First-principles data

* trigonal Mn2Cu5O6 in #162: PBE+U unit cell dimension a 5.405 Å, c 5.717 Å